| Compound | Space group | Case | Theory | Remark | Result | measured |
|---|---|---|---|---|---|---|
| Ir2RhAl3 | #65 | - | DFT-HSE06 | without LO-TO splitting | top zone-centre optical mode 373 cm⁻¹ | - |
| SrSnO3 | Imma | - | r²SCAN+D3(BJ)-ATM | - | lowest optical phonon frequency at Γ (imaginary shown as negative) 73.43 cm⁻¹; average ε∞ 3.949; long-wavelength index of refraction (isotropic average) 1.987 | - |
| NaAgS | P4/nmm | - | MACE-MPA-0 (machine-learned potential) | - | lowest optical phonon frequency at Γ (imaginary shown as negative) 55.27 cm⁻¹ | - |
| ScTaO4 | P21/c | - | DFT-r2SCAN | - | electron effective mass 0.69 m_0 | - |
| W2GeP | #99 | - | DFT (LDA) | - | electronic DOS in a window of about ±0.2 eV centered on the Fermi energy 0.319 states/eV per atom; Fermi-surface average of vF 5.567 10⁵ m/s | - |
| MgZrMn4 | F-43m | - | MACE-MPA-0 (machine-learned potential) | without LO-TO splitting | top zone-centre optical mode 266 cm⁻¹ | - |
| B19 WIr | - | - | PET-OMat-S (machine-learned potential) | without LO-TO splitting | top zone-centre optical mode 176 cm⁻¹ | - |
| ZnSnP2 | #115 | -2% (001) biaxial strain | DFT-r2SCAN | - | lattice constant a 3.922 Å; c-axis length 5.739 Å; volumetric mass density 4.627 g/cm³; mean NN distance 2.395 Å; shortest bond length from P to its first coordination sphere 2.359 Å; longest P bond length in the first coordination shell 2.505 Å | unstrained ZnSnP2 (chalcopyrite, I-42d): density 4.53 g/cm³ (from lattice constants) |
| V5WN6 | P-62m | - | DFT-PBEsol | doubtful: the cell and its end members may not have kept one structure | mixing enthalpy with respect to P-6m2 WN and P-6m2 VN -63.76 meV/atom | - |
| CaIrSn | #129 | +1.5% (001) biaxial strain | DFT-HSE06 | - | lowest optical phonon frequency at Γ (imaginary shown as negative) 89.34 cm⁻¹ | - |
| Sr5In | #155 | - | DFT-PBEsol | without LO-TO splitting | top zone-centre optical mode 126 cm⁻¹ | - |
| Ga3AlPAs3 | #160 | under an applied pressure of 2 GPa | MACE-MPA-0 (machine-learned potential) | without LO-TO splitting | top zone-centre optical mode 355 cm⁻¹ | - |
| NaClF2 | #12 | - | DFT-PBEsol | - | calculated min. direct gap 2.595 eV | - |
| PtIn2 | #225 | applied [110]–[001] shear of +4.5% | DFT-r2SCAN | without LO-TO splitting | top zone-centre optical mode 142 cm⁻¹ | - |
| Cr2Se3S | Cm | - | TASK | - | largest on-site spin moment 2.873 Bohr magnetons | - |
| CuAl3 | #164 | - | WC | - | electronic DOS in a window of about ±0.2 eV centered on the Fermi energy 0.305 states/eV per atom; Fermi-surface average of vF 10.85 10⁵ m/s | - |
| FrYTe2 | #194 | - | DFT-PBEsol | - | lowest optical phonon frequency at Γ (imaginary shown as negative) 29.40 cm⁻¹ | - |
| Li3PSSe3 | Cm | - | optB88-vdW | - | calculated min. direct gap 1.938 eV | - |
| HfTiSnS6 | #146 | - | rVV10 | - | average volume per atom 22.2 Å3/atom | - |
| Al3B2P3As2 | #160 | -0.75% (0001) biaxial strain | OFR2 | - | calculated min. direct gap 0.651 eV | - |
| NbPd2Al | #123 | under an applied pressure of 2 GPa | MACE-MPA-0 (machine-learned potential) | - | lowest optical phonon frequency at Γ (imaginary shown as negative) 106.4 cm⁻¹ | - |
| PtNiAl2 | #119 | - | optB86b-vdW | - | E_form -0.77 eV atom⁻¹ | - |
| InScCu2O2Te2 | #99 | - | DFT-HSE06 | - | E_form -1.24 eV atom⁻¹ | - |
| HfZrSe2Te2 | #8 | -1.5% (100) biaxial strain | optB86b-vdW | - | electronic DOS in a window of about ±0.2 eV centered on the Fermi energy 0.221 states/eV per atom | - |